{"compound": "trigonal ZrMoCN", "space_group": "P3m1, #156", "method": "DFT (PBEsol)", "density of states N(E) averaged over approximately E_F ± 0.2 eV [states/eV per atom]": 0.690, "Fermi-surface average of v_F [10⁵ m/s]": 3.250}
{"compound": "tetragonal YNi₂Si₂", "space_group": "I4/mmm, #139", "system": "+0.8% uniaxial strain parallel to [100]", "method": "DFT (LDA)", "density of states N(E) averaged over approximately E_F ± 0.2 eV [states/eV per atom]": 0.602}
{"compound": "Sb", "space_group": "P6/mmm", "method": "DFT (PBEsol)", "density of states N(E) averaged over approximately E_F ± 0.2 eV [states/eV per atom]": 0.548, "Fermi-surface average of v_F [10⁵ m/s]": 15.33}
{"compound": "Ge2PbC3", "system": "sheet, +2.4% biaxial strain in its plane", "method": "DFT (PBE)", "density of states N(E) averaged over approximately E_F ± 0.2 eV [states/eV per atom]": 0.154}
{"compound": "Bi", "space_group": "P4/nmm", "method": "DFT (PBE)", "density of states N(E) averaged over approximately E_F ± 0.2 eV [states/eV per atom]": 0.603, "Fermi-surface average of v_F [10⁵ m/s]": 12.92, "ΔE (vs. R3̄m phase) [meV atom⁻¹]": 44.96}
{"compound": "Ta₂SiSe₂", "system": "2D sheet, with the lattice vectors of Ta₂SiS₂", "method": "DFT (PBE)", "density of states N(E) averaged over approximately E_F ± 0.2 eV [states/eV per atom]": 0.327}
{"compound": "rhombohedral ZrNbCN", "space_group": "R3m, #160", "system": "-1% (0001) biaxial strain", "method": "DFT (PBEsol)", "density of states N(E) averaged over approximately E_F ± 0.2 eV [states/eV per atom]": 0.324, "Fermi-surface average of v_F [10⁵ m/s]": 6.838, "strain energy E_s [meV atom⁻¹]": 4.057, "avg. in-plane stress (+ = tension) [GPa]": -5.583}
{"compound": "orthorhombic Mn₅FeGe₂", "space_group": "Amm2, #38", "method": "DFT (r2SCAN)", "density of states N(E) averaged over approximately E_F ± 0.2 eV [states/eV per atom]": 0.604, "spin polarization near the Fermi level [%]": -25.97, "largest single-site spin moment (m_max) [Bohr magnetons]": 3.599}